DFT results

- Cd-Ag-In compound CdAg₅In₂ (I4/mmm): r2SCAN (remark: doubtful: the cell and its end members may not have kept one structure) ΔE_mix vs. Pm-3m Ag₃In and Pm-3m Cd₃In -6.221 meV/atom